First-principles data

Calculations on S on As's site with added H near the interface of Al2O3 on As-terminated In0.5Ga0.5As(001) (4.0 Å into the In0.5Ga0.5As from interface 1, the upper As-terminated (001) face of In0.5Ga0.5As against Al2O3) with r²SCAN (remark: one site in one model; not checked against measurements) yield a binding energy of H relative to an interstitial H 9.1 Å into the In0.5Ga0.5As, E_F at the VBM of In0.5Ga0.5As (positive = bound) of 0.21 eV, an energy gained by moving H from an interstitial site 9.1 Å into In0.5Ga0.5As to the bound site, E_F at the gap centre of In0.5Ga0.5As of 0.40 eV and a ΔE_b (positive if bound) with respect to H_i 9.1 Å deep in the In0.5Ga0.5As, E_F = E_CBM(In0.5Ga0.5As) of 0.59 eV.